Q: What does DFT (r2SCAN) give for Zn4Mg4Ba3 [Immm]?
A: The C44 is 7.4 GPa, the C55 is 7.1 GPa and the C66 is 28.0 GPa.

Task: estimate the r²SCAN+rVV10 result for C10H22Cl4Cu2N2 [P2_1/c].
Answer: c-axis hole effective mass 4.6 m_0